When LuOsB2 in Pnma (r2SCAN-relaxed structure, b < a < c) is calculated with LAK, the resistivity–mean free path product for transport along a, constant-λ approximation is 30.2 ×10⁻¹⁶ Ω m², the ρ₀λ product along b (constant mean free path approximation) is 34.9 ×10⁻¹⁶ Ω m², the (ρ₀λ)_c, constant mean free path is 35.3 ×10⁻¹⁶ Ω m² and the ρ×λ figure of merit (constant mean free path, from the isotropic average of the conductivity tensor) is 33.3 ×10⁻¹⁶ Ω m².

We ran r2SCAN on As_i diffusion in C (carbon) in Fd-3m (path: the lowest for long-range travel, charge +1) (remark: a change of spin could lower the barrier; this method missed its lab check) and found that its migration energy Em at ΔV/V0 = -1.5% (hydrostatic) is 8.361 eV, its migration energy Em at ΔV/V0 = +1.5% (hydrostatic) is 8.298 eV, its minimum hopping barrier among orientations at ε_biaxial = -2% in the (001) plane is 8.681 eV, its minimum hopping barrier among orientations at ε_biaxial = +2% in the (001) plane is 8.129 eV, its diffusion barrier for the most favourable orientation under uniaxial [110] loading, strain -1% is 8.423 eV and its diffusion barrier for the most favourable orientation under uniaxial [110] loading, strain +1% is 8.314 eV.

We ran r2SCAN+rVV10 on a (001)-oriented SrRuO3/P4mm-BaTiO3/SrRuO3 heterostructure with SrO-terminated electrodes under short-circuit boundary conditions (17 cation planes thick, ending in TiO2, cubic perovskite SrRuO3 strained to fit the film, abrupt single-domain model, with Zr in place of all the outermost cations at its top interface, polarized toward the top interface, planes counted from the interface that the polarization points away from) (remark: not checked against measurements) and found that its out-of-plane polar shift between the cation and anion sublattices at cation layer 1 is 0.12 Å, its out-of-plane polar shift between the cation and anion sublattices at cation layer 2 is 0.10 Å, its out-of-plane polar shift between the cation and anion sublattices at cation layer 3 is 0.11 Å, its out-of-plane polar shift between the cation and anion sublattices at cation layer 4 is 0.10 Å, its out-of-plane polar shift between the cation and anion sublattices at cation layer 5 is 0.12 Å and its out-of-plane polar shift between the cation and anion sublattices at cation layer 6 is 0.10 Å.

When Sn solute atom in the [001]-tilt Σ5 (310) symmetric grain boundary of bcc Mo (0.78 nm² per solute atom) is calculated with RPBE (remark: the same calculation in r2SCAN missed its lab check), the ΔE_seg for the most stable segregation site, bulk Mo substitutional reference (negative = attractive) is -0.67 eV.

We ran LDA on PBEsol geometries on randomly placed Ru vacancies in Ru2Al3 in I4/mmm (12.0 per 100 lattice sites, or 30% of the Ru sites) and found that its density of states at the Fermi level is 0.35 states/(eV atom).

We ran optB88-vdW//r2SCAN+rVV10 on tetrakis(dimethylamido)hafnium adsorbed on a full inhibitor layer of 2,2,6,6-tetramethyl-3,5-heptanedione (enol) (bound by Hthd + OH* → C11H19O2* + H2O; 1.4 per nm²), less one molecule per cell, on amorphous SiO2 with 4.1×10¹⁴ OH/cm² (1.45 nm² supercell) (remark: not checked against measurements; one patch of a glass that a learned potential made; the slab has a lower form) and found that its adsorption energy of the intact molecule, negative when bound is -1.43 eV.

When the gas-phase dissociation CCl3I⁺ (in loosely held pieces) → CCl2I + Cl⁺ is calculated with ωB97M-V//ωB97X-D3(BJ) (remark: not checked against measurements), the ΔE of dissociation at 0 K is 6.60 eV.

When Ta_Si in β-silicon nitride (net magnetization 1 μB (q = 0), 0 μB (q = -1)) is calculated with DD-r2SCAN (remark: the spin is unsure; a lower electronic state was found; such barriers missed their lab check, and real ones can be far lower), the classical barrier for electron capture at charge state 0 (configuration-coordinate diagram) is 0.42 eV and the Eb (Marcus), electron capture, q = 0 is 0.14 eV.

We ran RPBE//rev-vdW-DF2 on an adlayer of cod on Rh(111) (1.57 nm² cell, cod: 1,5-cyclooctadiene) (remark: not checked against measurements; the surface itself rearranges; at best metastable in rev-vdW-DF2; a forced packing, past saturation) and found that its adsorption energy per adsorbate averaged over the adlayer, 5.1 per square nanometre, negative if bound is 4.13 eV.

We ran optB88-vdW//r2SCAN+rVV10 on (1-ethyl-1,4-cyclohexadiene)(ethylbenzene)ruthenium adsorbed on a full inhibitor layer of butanethiol (bound by BuSH → C4H9S* + ½ H2; 5.7 per nm²), less one molecule per cell, on clean Ru(0001) (1.57 nm² supercell) (remark: not checked against measurements) and found that its adsorption energy of the intact molecule, negative when bound is -1.06 eV.

We ran LDA on RP-phase Sr3Ti2O7 ((001) film biaxially strained by +0.5%, I4/mmm structure, indexed on the parent RP cell with a ≤ b, single domain, clamped at constant strain, 0 K) (remark: the same calculation in r2SCAN+rVV10 missed its lab check) and found that its lowest principal value of the static dielectric constant κ is 25.9, its intermediate principal value of the static permittivity tensor is 179 and its largest principal component of the total (electronic + ionic) static dielectric tensor is 184.

When O2 adsorbate on RuAl(100), Al-terminated is calculated with RPBE//rev-vdW-DF2 (remark: the same calculation in rev-vdW-DF2 missed its lab check), the surface binding energy of the adsorbate, Eb (negative if bound) is -2.89 eV and the formation energy w.r.t. H2O(g) + H2(g) is 1.83 eV.